We ran DFT (LDA) on CaTiCl₅ in C2/c, No. 15 (remark: doubtful: it includes the strain energy of another functional's geometry) and found that its ΔHf is -2.05 eV per atom. We ran PET-MAD-S 1.6 (machine-learned potential) on Cd3HgSSe3 in P3m1 and found that its volume per atom is 28.2 Å³ per atom. We ran MACE-MPA-0 (machine-learned potential) on Be₃ZnS₃Te in Pm, No. 6 and found that its lowest Γ-point phonon frequency excluding acoustic modes (imaginary reported as negative) is 76.09 cm⁻¹. When RuIrNi₄Al₂C in P4/mmm, No. 123 (ε_[110] = +1.2%, uniaxial) is calculated with DFT (LDA), the N(E) within ~0.4 eV of EF is 0.663 states/eV per atom.